Q: What does the study of a defect (r2SCAN, against HSE06's band edges, with one trapped carrier's self-interaction removed) give for Al replacing Ge (Al<sub>Ge</sub>) in ordered Sn<sub>0.25</sub>Ge<sub>0.75</sub>O<sub>2</sub> (space group Immm, No. 71)?
A: The defect's formation energy in mid-gap, under the growth that favours it is 0.67 eV.

Q: What does the study of a defect (r2SCAN, against HSE06's band edges) give for Ag replacing In (Ag<sub>In</sub>) in wurtzite InP (space group P6<sub>3</sub>mc, No. 186)?
A: The defect's formation energy in mid-gap, under the growth that favours it is 1.87 eV.

Q: What does the study of a defect (r2SCAN, against HSE06's band edges, with one trapped carrier's self-interaction removed) give for Sb replacing Se (Sb<sub>Se</sub>) in Bi3 F1 O14 Se5 (space group P2<sub>1</sub>, No. 4)?
A: The defect's formation energy in mid-gap, under the growth that favours it is 0.97 eV.

Task: estimate the the study of a defect (r2SCAN, against HSE06's band edges, with one trapped carrier's self-interaction removed) result for Cu replacing Be (Cu<sub>Be</sub>) in Be2 Se3 Zn1 (space group Cc, No. 9).
Answer: defect's formation energy in mid-gap, under the growth that favours it -0.15 eV

Q: What does the study of a defect (r2SCAN+rVV10, against HSE06's band edges) give for P on S's site in Ag2HgGeTe2S2 (space group C2)?
A: The defect's formation energy in mid-gap, under the growth that favours it is 0.64 eV.

Task: estimate the the study of a defect (r2SCAN+rVV10, against HSE06's band edges) result for Pt replacing Cu (Pt<sub>Cu</sub>) in Cu1 Ga1 Se1 Te1 (space group I2<sub>1</sub>2<sub>1</sub>2<sub>1</sub>, No. 24).
Answer: defect's formation energy in mid-gap, under the growth that favours it 1.98 eV